defective BaTiO3 (perovskite, 8 f.u. cell, 1 Ba vacancy + 1 O vacancy), energetically preferred among sampled configurations, mechanically free | DFT-PBEsol (remark: not checked against measurements) | energy relative to 0.875 perovskite BaTiO3 + 0.125 rutile TiO2 330.3 meV per formula unit